Simulation summary

1. Al5P3As2 in Imm2: DFT-PBEsol bulk modulus B 81 GPa
2. Mn3Fe3Ga2C2 in P-4m2: DFT-PBE ΔEf -0.1 eV/atom